Calculated properties

LAK predicts that neutral V_{Sb} (site 3 of 5) in Ga3Al3PSb5 (space group Pmm2) (24-atom cell, from the pure elements) (remark: doubtful: it includes the strain energy of another functional's geometry) has a formation energy E_f of 2.84 eV.
DFT (PBEsol) predicts that neutral Zn_{Cd} in MgCd2ZnSe4 (space group P-42m) (32-atom cell, from the pure elements) has a formation energy E_f of -0.13 eV.